DFT results

alpha-Al2O3 (space group R-3c), interstitial O next to interstitial O, charge -1, spin 1/2, about C1 symmetry, nucleus: O with 4 Al at 1.81 to 2.03 Å, 4.05 Å from the atom with the most spin / HSE06 (remark: this charge is never the stable one) / smallest-magnitude principal value of the ¹⁷O hyperfine tensor: -18.0 MHz / ¹⁷O principal hyperfine coupling constant (middle by magnitude): -18.0 MHz / principal component of A(¹⁷O) with the largest absolute value: -37.8 MHz / core-polarization contribution to the ¹⁷O isotropic hyperfine coupling constant: 4.92 MHz
Ir (space group Fm3̄m, no. 225), point defect Nᵢ, NH₃/H₂ atmosphere at 1 bar per gas, in the absence of compound formation / r2SCAN+rVV10 on rescaled r2SCAN geometries (remark: the same calculation in r2SCAN missed its lab check on heats of solution) / common logarithm of the equilibrium N-to-host atom ratio in solid solution at 100 °C: -47.3 / common logarithm of the equilibrium N-to-host atom ratio in solid solution at 400 °C: -25.7 / common logarithm of the equilibrium N-to-host atom ratio in solid solution at 800 °C: -15.5
NH₂/NH-terminated β-Si₃N₄(0001) with 6.0 NH₂ nm⁻² and 6.0 NH nm⁻², surface N atom (bonded to 2 H and Si, and to Si of the adsorbate; level with the adsorbate-free surface's top heavy atom) beside intact adsorbed SiH2I2, adsorption density 0.67 nm⁻² / HSE06 ΔSCF on r2SCAN+rVV10 geometries (remark: its lab check passed, but had no case like this) / nitrogen 1s ionisation energy referred to the adsorbate-free surface's vacuum level after calibration against a single measured line: 403.21 eV / N 1s core-level shift with respect to the substrate line: 2.78 eV
interstitial H near the interface of amorphous SiO2 on amorphous InGaZnO4 (model 2), 4.0 Å into the amorphous SiO2 from interface 2, bonded to 1 O at charge +1, bonded to 1 Si at charge -1 / HISS (remark: one site in one model; shallow levels aren't counted; its depth differs with its charge) / lowest-formation-energy charge state across the whole amorphous InGaZnO₄ band gap: 1 e
ZrRhSn (space group P6̄2c, no. 190), r2SCAN-optimized geometry / LAK / mean Fermi velocity v_F: 2.79 ×10⁵ m/s
product complex of the gas-phase reaction Al(CH3CH(CH3)O)(CH3)2 + SiF(OH)(OSiH3)2 → Al(OSiF(OSiH3)2)(CH3)2 + CH3CH(CH3)OH, singlet; second reactant: a molecular model of a silanol beside a fluoride; surface modeled: silica / ωB97X-D3(BJ) / relative entropy at 298 K and 1 bar (vs. separated reactants): -231.4 J/(mol K) / q_Hirshfeld (first reactant fragment): 0.15 e
bare Cu(111) surface, reaction [C4H9O3P]H* + Hf(OtBu)4 → [C4H9O3P]Hf(OtBu)3* + tBuOH (Hf(OtBu)4 = tetrakis(tert-butoxo)hafnium) at a full inhibitor layer of butylphosphonic acid (bound by BuPO3H2 → PC4H10O3* + ½ H2; 5.4 per nm²), less one molecule per cell,, 1.48 nm² periodic slab, gas held at 10 Pa / transition-state theory on optB88-vdW//r2SCAN+rVV10 (remark: not checked against measurements; a chelated product may be lower; a higher saddle may lie on the way; a product has no bond to the surface, and might desorb; an unconfirmed saddle; the reference layer relaxed to a lower form; the separated products may be too high; with estimated vibrations) / log10 of the net turnover frequency in s⁻¹ at 150 °C, neglecting competing reactions: -25.2 / log10 of the net turnover frequency in s⁻¹ at 250 °C, neglecting competing reactions: -21.2 / log10 of the net turnover frequency in s⁻¹ at 350 °C, neglecting competing reactions: -18.5
gaseous VEt4 / PBE0-D3(BJ) / molecular dipole moment: 0.01 D / energy of the highest occupied molecular orbital: -6.05 eV / calculated E_gap (HOMO-LUMO): 4.31 eV / ZPE: 664.3 kJ mol⁻¹ / standard molar entropy at 298 K: 533 J/(mol K) / harmonic IR peak position of the most intense band: 3022 cm^-1
reaction cyclo[C(CH3)(O)CHCHCHCH]* → (MeCp)* + O* on Ru(0001) / rev-vdW-DF2 / breaking C-O bond distance at the TS: 1.79 angstrom / magnitude of the imaginary vibrational wavenumber at the saddle point, slab kept rigid: 385 cm^-1 / Bader charge on the adsorbate in the transition state (net): -0.94 e / ZPE correction to E_a,fwd: -0.05 eV
isolated slab with 6 metal-atom layers built from bulk ferroelectric Pca21 HfO₂ in the (100) orientation, polar axis along c, 1 NH₃ adsorbed on each surface per 25 Å² cell / one-shot HSE06 on r2SCAN+rVV10 orbitals and geometries (remark: this method missed its lab check; sensitive to the arrangement of H; the k-mesh can miss a band edge) / bulk-based ionization potential (IP) of the surface with higher E_vac: 7.49 eV / ionisation energy I from bulk E_v at the face with lower E_vac: 6.27 eV
C14 Laves phase LuRe₂, r2SCAN-optimized geometry / r2SCAN / a-axis ρ₀λ figure of merit in the constant-mean-free-path approximation: 14.5 ×10⁻¹⁶ Ω m² / (ρ₀λ)_c, constant mean free path: 10.2 ×10⁻¹⁶ Ω m² / resistivity-mean free path product ρλ in the constant-λ approximation (from the orientationally averaged conductivity): 12.7 ×10⁻¹⁶ Ω m²
gaseous VOBr, name: bromooxovanadium / binary-encounter-Bethe (BEB) theory on Hartree-Fock orbitals with an ωB97M-V threshold (remark: not checked against measurements; Hartree-Fock's electronic state may differ from DFT's) / maximum total electron ionization cross section σ_max: 8.61 Å² / incident electron energy at maximum ionization cross section: 73 eV
activated complex through which RuCl₄ and BH₃ exchange ligands in the gas phase to form RuHCl₃ and BH₂Cl, step 2 of the 2-step singlet mechanism / ωB97X-D3(BJ) / imaginary frequency magnitude: 64 cm^-1 / internuclear distance R(Ru–B) of the additional bond between the two reactant fragments: 2.11 angstrom / Mayer bond order of the additional Ru–B bond between the two reactants: 0.60 / internuclear distance R(Ru–H) of the additional bond between the two reactant fragments: 1.69 angstrom / Mayer bond order of the additional Ru–H bond between the two reactants: 0.39 / q_Hirshfeld (first reactant fragment): -0.04 e
amorphous SiO₂ after drying, with 1.4 free OH/nm² and exposed, strained Si centers, C atom (bonded to 2 H, C and N; one of 2 alike) of intact adsorbed SiMe3(NEt2), adsorption density 0.69 nm⁻² / PBEsol ΔSCF on r2SCAN+rVV10 geometries (remark: its lab check passed, but had no case like this; one small patch, and a learned potential made the glass; the surface is metastable, as it has a lower form) / carbon 1s ionisation energy referred to the adsorbate-free surface's vacuum level after calibration against a single measured line: 291.78 eV
a shorted capacitor of wurtzite Al0.67Sc0.33N (0001) between Ti-ended TiN(111) electrodes, 8 cation planes thick, ordered alloy with zigzag chains of the rarer cation, at +2% biaxial strain, rock-salt TiN strained to fit the film, abrupt single-domain model / PBEsol with a finer k-mesh on r2SCAN+rVV10 geometries (remark: the same calculation in r2SCAN+rVV10 missed its lab check; a band edge may be pinned at the Fermi level; includes any change in the interface's bonding) / change in the interfacial barrier E_C − E_F on ferroelectric switching (P away from minus toward the electrode): -0.93 eV
gas-phase dissociation InH(OtBu)⁻ → InH + OtBu⁻ / ωB97M-V//ωB97X-D3(BJ) (remark: not checked against measurements) / dissociation energy at 0 K: 1.99 eV